Computed values

crystal & system & theory & remark & adsorption energy before reaction (negative if bound) [eV] & energy change from the separated reactants to the product [eV] \\
\hline
pristine amorphous HfO2 surface & etch step PF3(g) → F (on 1 Hf) + PF2 (on 1 O) (PF3 breaking its P-F bond), in-plane supercell area: 1.19 nm2 & HSE06-D3(BJ)//r²SCAN+rVV10 & not checked against measurements; one patch of a glass that a learned potential made & -0.81 & -2.11 \\